First-principles data

When AsCsS2 (space group No. 160) is calculated with r2SCAN, the ρ is 2.90 g/cm3, the formation energy ΔEcp relative to the most competing phases is 79 meV/atom and the atomization energy per atom is 3.09 eV/atom.
When CoMnNb (space group No. 63) is calculated with r2SCAN, the ΔHf is -0.1 eV/atom.
We ran PBE on Y3In (space group Pm-3m) (no spin) and found that its ΔHf is -0.3 eV/atom.
We ran r2SCAN on Ba2CoNiO6 (space group No. 166) and found that its mean atomic volume is 13 Å3/atom.